the Ca-Cu-Zn compound Ca3Cu7Zn2 (R-3m) was studied in DFT-r2SCAN, where its incompressibility equals 80 GPa.